Simulation summary

Formula	Space group	Method	Plasma frequency [eV]	rms electron group velocity at EF [×10⁵ m/s]	Figure of merit ρ0λ [×10⁻¹⁶ Ω m²]	Lowest plasma frequency ωp [eV]	ħω_p (max) [eV]	ρλ product along the best axis [×10⁻¹⁶ Ω m²]
Ti6MoAl	R-3m	r2SCAN	1.90	1.54	23.0	1.48	2.08	19.7